DFT results

At the PW6B95-D3(BJ)//ωB97X-V level, gaseous Ni(NH2)2Cl2 (remark: spin-contaminated; a species has a lower, rearranged form) shows a triplet energy relative to the singlet state of 2.2 kJ/mol and an energy of the quintet relative to the singlet of 36.4 kJ/mol.